Simulation summary

1. Rh(111)/double-layer graphene coincidence interface containing Co, one solute atom per 0.81 nm², matched at 13:16 surface cells, rotated by 13.9°, graphene strained by -1.6% and -1.6%: r²SCAN+rVV10 (remark: the same calculation in r2SCAN missed its lab check; an idealized interface, with no sites tried inside the graphene; the host has moments that may be an artifact) Rice-Wang strengthening energy per solute atom (positive = strengthening, negative = embrittling), solute remaining on the Rh surface 0.01 eV, ΔW_sep (solute on the Rh fracture surface) 0.00 J/m^2
2. Ni substituting for Al at the Σ3 (111)[1-10] symmetric tilt grain boundary in CsCl-type IrAl, one solute atom per 0.62 nm²: RPBE (remark: not checked against measurements; the fracture surfaces are metastable) Rice-Wang change in work of separation per solute atom, solute at its most stable site on either fracture surface (negative if embrittling) -0.06 eV
3. Mo atom at the coherent Ir/Ru interface with Ir(111) ∥ Ru(0001), interfacial solute density of one atom per 0.77 nm², 1:1 surface cells in coincidence at 0°, ruthenium layer strained by 0.5% and 0.5%: r²SCAN (remark: this method missed its lab check; an idealized interface, with no sites tried inside the Ru; the conductor would break within itself first) Rice-Wang strengthening energy per solute atom (positive = strengthening, negative = embrittling), solute remaining on the Ir surface -0.50 eV, ΔW_sep (solute on the Ir fracture surface) -0.10 J/m^2
4. C solute at the Σ11 (332)/[1-10] symmetrical tilt grain boundary of bcc W, Γ = 1/0.94 atoms/nm²: RPBE (remark: only its sign in r2SCAN was checked against measurements) Rice-Wang change in work of separation per solute atom, solute at its most stable site on either fracture surface (negative if embrittling) 0.62 eV
5. Zn at the Σ27 (115)[1-10] symmetric tilt grain boundary in fcc Cu, one solute atom per 1.00 nm²: PBEsol (remark: only its sign in r2SCAN was checked against measurements) Rice-Wang change in work of separation per solute atom, solute at its most stable site on either fracture surface (negative if embrittling) -0.24 eV
6. interstitial H at the coincidence interface of B20 CoSi(001) with O-terminated α-quartz SiO2(0001), one solute atom per 1.54 nm², matched at 8:7 surface cells, rotated by 0°, SiO2 strained by 2.9% and 1.8%: RPBE (remark: the same calculation in r2SCAN missed its lab check; an idealized interface, with no sites tried inside the SiO2; the partner has distorted; the host has moments that may be an artifact; the interface was relaxed in a higher electronic state; the conductor would break within itself first; the fracture surfaces are metastable; the bare oxygen-rich face may have a lower form) free-surface minus interface segregation energy per solute atom (Rice-Wang, negative = embrittling), with the solute on the CoSi fracture surface -0.41 eV
7. Ta at the Rh/TiN coincidence phase boundary with (111) planes facing each other and N-terminated TiN, 1.00 nm² of interface per solute atom, surface cell ratio 16:13, relative rotation 13.9°, residual TiN strain -0.4% / -0.4%: RPBE (remark: the same calculation in r2SCAN missed its lab check; an idealized interface, with no sites tried inside the TiN) Rice-Wang strengthening energy per solute atom (positive = strengthening, negative = embrittling), solute remaining on the Rh surface 0.63 eV
8. F interstitial at the tetragonal-MoSi2(110)/Ru(0001) CSL interface, interfacial solute density of one atom per 1.24 nm², 7:19 surface cells in coincidence at 4.2°, ruthenium layer strained by 1.6% and 1.3%: PBEsol (remark: the same calculation in r2SCAN missed its lab check; an idealized interface, with no sites tried inside the Ru; the conductor would break within itself first) free-surface minus interface segregation energy per solute atom (Rice-Wang, negative = embrittling), with the solute on the MoSi2 fracture surface -4.03 eV
9. Cr segregant at the Ti-terminated Mo(110)/TiN(111) coincidence interface, 0.98 nm² of interface per solute atom, surface cell ratio 14:13, relative rotation 0.8°, residual TiN strain 0.2% / -2.7%: RPBE (remark: the same calculation in r2SCAN missed its lab check; an idealized interface, with no sites tried inside the TiN) free-surface minus interface segregation energy per solute atom (Rice-Wang, negative = embrittling), with the solute on the TiN fracture surface 0.47 eV
10. chlorine substituted on an Mo site at the coincidence interface of tetragonal MoSi2(110) with TiN(001), 1.06 nm² of interface per solute atom, surface cell ratio 6:12, relative rotation 1.7°, residual TiN strain 2.7% / -3.8%: r²SCAN (remark: this method missed its lab check; an idealized interface, with no sites tried inside the TiN; a lower, rearranged form on a fracture surface isn't counted) free-surface minus interface segregation energy per solute atom (Rice-Wang, negative = embrittling), with the solute on the MoSi2 fracture surface -2.00 eV, solute-induced change in the work of separation per unit area, with the solute left on the MoSi2 fracture surface -0.30 J/m^2
11. Sc at the Σ17 (530)[001] symmetric tilt grain boundary in bcc Mo, one solute atom per 0.87 nm²: r²SCAN (remark: only its sign was checked against measurements) Rice-Wang change in work of separation per solute atom, solute at its most stable site on either fracture surface (negative if embrittling) -1.22 eV, change in work of separation per area, solute in the most favourable surface site on either side of the fracture -0.23 J/m^2
12. P substituting for Sc at the coincidence interface of Al3Sc(111) with Si-terminated 3C-SiC(111), one solute atom per 1.16 nm², matched at 4:13 surface cells, rotated by 13.9°, SiC strained by 4.1% and 4.1%: PBEsol (remark: the same calculation in r2SCAN missed its lab check; an idealized interface, with no sites tried inside the SiC; the conductor would break within itself first) free-surface minus interface segregation energy per solute atom (Rice-Wang, negative = embrittling), with the solute on the Al3Sc fracture surface 0.92 eV
13. Ge at the Σ3 (111)[1-10] symmetric tilt grain boundary in fcc Rh, one solute atom per 0.75 nm²: PBEsol (remark: only its sign in r2SCAN was checked against measurements) Rice-Wang change in work of separation per solute atom, solute at its most stable site on either fracture surface (negative if embrittling) -0.90 eV
14. substitutional P on Si sites at the (101) twin boundary of C54-TiSi2, A = 0.80 nm² per solute, unit cell set with c > b > a: r²SCAN (remark: not checked against measurements; the host has moments that may be an artifact) Rice-Wang change in work of separation per solute atom, solute at its most stable site on either fracture surface (negative if embrittling) -0.72 eV, change in work of separation per area, solute in the most favourable surface site on either side of the fracture -0.14 J/m^2, E(solute at its most stable site on either fracture surface) − E(solute substituted in bulk TiSi2) -0.62 eV
15. Ir(111)/double-layer graphene coincidence interface containing Ti, one solute atom per 0.83 nm², matched at 13:16 surface cells, rotated by 13.9°, graphene strained by -0.5% and -0.5%: r²SCAN+rVV10 (remark: the same calculation in r2SCAN missed its lab check; an idealized interface, with no sites tried inside the graphene) Rice-Wang strengthening energy per solute atom (negative if embrittling) with the solute on the graphene fracture surface 6.76 eV, ΔW_sep per area, solute on the graphene fracture surface 1.31 J/m^2
16. Ru substituting for Si at the (211) twin boundary in C11b MoSi2, one solute atom per 0.85 nm²: r²SCAN (remark: not checked against measurements; may not be fully relaxed) Rice-Wang change in work of separation per solute atom, solute at its most stable site on either fracture surface (negative if embrittling) -0.11 eV, change in work of separation per area, solute in the most favourable surface site on either side of the fracture -0.02 J/m^2, E(solute at its most stable site on either fracture surface) − E(solute substituted in bulk MoSi2) -2.94 eV